First-principles data

With WC, we obtain for triclinic ordered Na0.5Li0.5LaTi2O6 (P1) (remark: doubtful: it includes the strain energy of another functional's geometry) a formation energy of -3.11 eV/atom.
With LDA, we obtain for monoclinic ordered Al0.5Ga0.5As (Pm) a formation energy of -0.40 eV/atom.